First-principles data

Mg-Ag-Al compound MgAg4Al2 in R-3m, No. 166, In on the Mg site (InMg), 1 out of 4 / OFR2 (remark: doubtful: it includes the strain energy of another functional's geometry) / ΔE_sub: 0.82 eV
CoAlGe in P4/nmm, Pb substituting for Ge, 1 in 8 / r2SCAN+rVV10 / ΔE_sub: 1.51 eV
LiBC in P6_3/mmc, No. 194, Cd on the B site (CdB), 1 out of 18 / PET-OMAD-S (machine-learned potential) / ΔE_sub: 7.72 eV
InCuGeO4 in Cc, No. 9, Cr on the Ge site (CrGe), 1 out of 4 / vdW-DF2 (remark: doubtful: it includes the strain energy of another functional's geometry) / ΔE_sub: -1.80 eV